Computed values

| crystal | space group | functional | remark | mixing enthalpy with respect to P2/m AlTaS4 and P2/m AlTaSe4 [meV atom⁻¹] |
|---|---|---|---|---|
| AlS2Se2Ta | P-1 | HSE06+D3(BJ) | doubtful: it includes the strain energy of another functional's geometry | 5.313 |